First-principles data

Within HSE06, AgSe₃SrY (space group Cmcm) is found to have an E_f of -1.71 eV/atom.